1. Cr-Al-Ga compound CrAl3Ga (R-3m, No. 166): DFT-PBEsol elastic-constant Debye temperature T_D 544.0 K
2. TaWMo2N4 (tantalum tungsten molybdenum nitride) (Amm2, No. 38): DFT-PBEsol elastic-constant Debye temperature T_D 598.4 K
3. zinc indium selenide (ZnIn2Se4) (P-42m, No. 111): DFT-PBEsol elastic-constant Debye temperature T_D 213.8 K
4. Y-Ni-Cu compound Y2Ni2Cu (Immm, No. 71): DFT-PBEsol elastic-constant Debye temperature T_D 264.2 K
5. K5H4Cl (Immm, No. 71): SOGGA elastic-constant Debye temperature T_D 288.8 K
6. Ba-Sr-Au compound BaSrAu4 (Immm, No. 71): DFT-PBEsol elastic-constant Debye temperature T_D 151.3 K
7. In2Al2PSb3 (R3m, No. 160): DFT-PBEsol elastic-constant Debye temperature T_D 241.7 K
8. W3V (Cmcm): DFT-PBEsol elastic-constant Debye temperature T_D 373.8 K
9. Rh-Ni-Cd compound RhNiCd2 (P4/mmm, No. 123): DFT-PBEsol elastic-constant Debye temperature T_D 310.3 K
10. Mg2TaIn (P4/mmm): SOGGA11 elastic-constant Debye temperature T_D 309.4 K
11. Ca4GeS5 (I4, No. 79): DFT-PBEsol elastic-constant Debye temperature T_D 423.7 K
12. AgNaSn2I6 (silver sodium tin iodide) (R3, No. 146): DFT-PBEsol elastic-constant Debye temperature T_D 106.1 K